When InTe2 (P-3m1, No. 164) is calculated with HSE06+D3(BJ), the DOS near E_F (about ±0.2 eV) is 0.431 states/eV per atom, the average Fermi velocity is 9.290 10⁵ m/s and the ΔE relative to Cmcm is 52.88 meV atom⁻¹.

We ran HSE06 on AlCuPd2 (P4/mmm, No. 123) and found that its DOS near E_F (about ±0.2 eV) is 0.165 states/eV per atom and its average Fermi velocity is 7.372 10⁵ m/s.

When GaAlAsBi (Pmn21) is calculated with SCAN, the DOS near E_F (about ±0.2 eV) is 0.025 states/eV per atom.

We ran LDA on Ag2InSb (P4/mmm, No. 123) and found that its DOS near E_F (about ±0.2 eV) is 0.435 states/eV per atom and its average Fermi velocity is 9.170 10⁵ m/s.

When Ti3SbTe6 (R-3) is calculated with vdW-DF-cx, the DOS near E_F (about ±0.2 eV) is 0.807 states/eV per atom.

When YGa (Cmcm) (-2% uniaxial strain along [100]) is calculated with HSE06, the DOS near E_F (about ±0.2 eV) is 0.634 states/eV per atom, the average Fermi velocity is 3.603 10⁵ m/s, the strain energy E_s is 2.997 meV atom⁻¹ and the uniaxial stress (+ tensile, − compressive) is -1.975 GPa.

We ran HSE06 on NiPt4Fe5 (Pmmm, No. 47) (+2.4% biaxial strain in the (001) plane) and found that its DOS near E_F (about ±0.2 eV) is 0.368 states/eV per atom, its spin polarization P close to the Fermi level is -47.39 % and its maximum local spin moment is 3.537 Bohr magnetons.

When TaNb3C3 (R3m, No. 160) is calculated with PBEsol, the DOS near E_F (about ±0.2 eV) is 0.386 states/eV per atom.

We ran LDA on Co2V2Se3S3 (Pm) and found that its DOS near E_F (about ±0.2 eV) is 0.600 states/eV per atom.

When Ga4Pd2Sc3 (P-6, No. 174) is calculated with LAK, the DOS near E_F (about ±0.2 eV) is 0.328 states/eV per atom.

We ran r2SCAN on Al4Ag5 (P-1, No. 2) (+0.75% uniaxial strain along [001]) and found that its DOS near E_F (about ±0.2 eV) is 0.203 states/eV per atom, its strain energy E_s is 0.318 meV atom⁻¹ and its uniaxial stress (+ tensile, − compressive) is 0.966 GPa.

We ran PBEsol on Ag4Cu4Ru (I4/mmm, No. 139) and found that its DOS near E_F (about ±0.2 eV) is 0.682 states/eV per atom, its spin polarization P close to the Fermi level is -24.55 %, its Voigt–Reuss–Hill shear modulus is 43.83 GPa, its Hill Young's modulus E_H is 119.9 GPa, its elastic stiffness constant C11 is 251.3 GPa and its elastic stiffness constant C12 is 79.11 GPa.

When Ga3Zn3Hf (R-3m, No. 166) is calculated with WC, the DOS near E_F (about ±0.2 eV) is 0.273 states/eV per atom.

When NiCoW2Nb4 (R-3m, No. 166) (+1% biaxial strain in the (0001) plane) is calculated with PBEsol, the DOS near E_F (about ±0.2 eV) is 0.884 states/eV per atom, the spin polarization P close to the Fermi level is 17.42 %, the maximum local spin moment is 1.040 Bohr magnetons, the strain energy E_s is 2.988 meV atom⁻¹ and the avg. in-plane stress (+ = tension) is 3.482 GPa.

We ran HSE06 on ZnLa2Sb4 (P-4m2, No. 115) and found that its DOS near E_F (about ±0.2 eV) is 0.263 states/eV per atom.

We ran LDA on Al2Ti (Cmmm, No. 65) (+6.75% shear strain between [001] and [010]) and found that its DOS near E_F (about ±0.2 eV) is 0.452 states/eV per atom, its strain energy E_s is 23.70 meV atom⁻¹ and its shear stress component is 7.360 GPa.

When In2CuNi2 (P3m1, No. 156) is calculated with r2SCAN, the DOS near E_F (about ±0.2 eV) is 0.547 states/eV per atom.

We ran r2SCAN on Hf3RuRh2 (P4/mmm) (at 8 GPa) and found that its DOS near E_F (about ±0.2 eV) is 0.659 states/eV per atom.

When W2As3 (C2/m) is calculated with EV93, the DOS near E_F (about ±0.2 eV) is 0.352 states/eV per atom.

When Ti3CoPd2Ge3 (Amm2) is calculated with r2SCAN, the DOS near E_F (about ±0.2 eV) is 0.756 states/eV per atom.

When Ir2PtPd (P4/mmm) (on the lattice of Ir2PtNi) is calculated with PBEsol, the DOS near E_F (about ±0.2 eV) is 1.047 states/eV per atom and the average Fermi velocity is 4.347 10⁵ m/s.

When Ba3GeAlSn2 (Imm2, No. 44) is calculated with PBEsol, the DOS near E_F (about ±0.2 eV) is 0.507 states/eV per atom.

When L12 TiPd3 (Pm-3m) (-2.4% uniaxial strain along [111]) is calculated with HSE12s, the DOS near E_F (about ±0.2 eV) is 0.244 states/eV per atom and the average Fermi velocity is 5.418 10⁵ m/s.

When Co2GdGe2 (I4/mmm, No. 139) is calculated with PBEsol (remark: not the ground state), the DOS near E_F (about ±0.2 eV) is 0.692 states/eV per atom, the spin polarization P close to the Fermi level is 7.74 % and the maximum local spin moment is 6.953 Bohr magnetons.

We ran PBEsol on ordered Y2Si2.5Ge0.5 (C2/m, No. 12) (+1% uniaxial strain along [001]) and found that its DOS near E_F (about ±0.2 eV) is 0.274 states/eV per atom, its strain energy E_s is 0.819 meV atom⁻¹ and its uniaxial stress (+ tensile, − compressive) is 1.281 GPa.

We ran r2SCAN on Ir2Ru3Si5 (C2/m, No. 12) (on the lattice of Co3Ir2Si5) and found that its DOS near E_F (about ±0.2 eV) is 0.315 states/eV per atom.

We ran AM05 on ZnNiFe2C (P4/mmm, No. 123) (on the lattice of Fe2NiZnN) and found that its DOS near E_F (about ±0.2 eV) is 0.822 states/eV per atom, its spin polarization P close to the Fermi level is -30.10 % and its maximum local spin moment is 1.268 Bohr magnetons.

When 1T-MoS2 (P-3m1, No. 164) (at 4 GPa) is calculated with LDA, the DOS near E_F (about ±0.2 eV) is 0.416 states/eV per atom and the average Fermi velocity is 4.037 10⁵ m/s.

We ran HSE12 on PuZn2 (Fd-3m) and found that its DOS near E_F (about ±0.2 eV) is 0.974 states/eV per atom, its spin polarization P close to the Fermi level is 49.98 % and its maximum local spin moment is 5.220 Bohr magnetons.

We ran r2SCAN+SOC on Mn4ScLuC4 (F222, No. 22) (+2.4% biaxial strain in the (001) plane) and found that its DOS near E_F (about ±0.2 eV) is 0.739 states/eV per atom.

We ran BEEF-vdW on NiIrSi (P4/nmm, No. 129) (at 6 GPa) and found that its DOS near E_F (about ±0.2 eV) is 0.791 states/eV per atom.

We ran vdW-DF2 on Bi2Ag (P-3m1, No. 164) (on the lattice of HgBi2) (remark: doubtful: it relaxed to a cell whose proportions differ from the given one's by over 8%) and found that its DOS near E_F (about ±0.2 eV) is 0.716 states/eV per atom and its average Fermi velocity is 5.825 10⁵ m/s.